{"formula": "a-SiO2 with an OH site density of 4.1 sites/nm²", "case": "reaction O-H* + HfCpCl3 → O-HfCl3* + CpH (HfCpCl3 = trichloro(cyclopentadienyl)hafnium) at a full inhibitor layer of (dimethylamino)trimethylsilane (bound by SiMe3(NMe2) + H* → SiC3H9* + C2H7N; 2.8 per nm²), less one molecule per cell,, in-plane cell area 1.45 nm²", "xc": "r2SCAN+rVV10", "remark": "one patch of a glass that a learned potential made; the slab has a lower form", "partial charge of the reacting O atom at the transition state from Bader analysis [e]": -1.47, "partial charge of the reacting H atom at the transition state from Bader analysis [e]": 0.49, "partial charge of the reacting Hf atom at the transition state from Bader analysis [e]": 2.46, "partial charge of the reacting C atom at the transition state from Bader analysis [e]": -0.19}